Computed values

At the r²SCAN+U level, Rb2WCl2F4 in C2/m shows a mean spins with what they induce (W) of 2 μB.